DFT results

crystal, system, method, remark, result
a-HfO₂ with an OH site density of 6.7 sites/nm², "reaction O-H* + Ti(NMe2)4 → O-Ti(NMe2)3* + HNMe2 (Ti(NMe2)4 = tetrakis(dimethylamido)titanium), surface cell area 1.19 nm²", r2SCAN+rVV10, one patch of a glass that a learned potential made; other bonds change too, Bader charge of the reacting O atom at the transition state -1.32 e; Bader charge of the reacting H atom at the transition state 0.57 e; Bader charge of the reacting Ti atom at the transition state 2.14 e; Bader charge of the reacting N atom at the transition state -1.20 e
gas-phase ion-pair formation e⁻ + AlBr3(PMe3) → AlBr2(PMe3)⁺ + Br⁻ + e⁻, -, PBE0-D3(BJ)//ωB97X-D3(BJ), not checked against measurements, thermochemical threshold energy at 0 K 6.87 eV